Bi3Sb3SeS2Te6, sheet, +1.6% biaxial strain in its plane by PBE+D3(BJ) (remark: doubtful) → E_vac − E_CBM 4.38 eV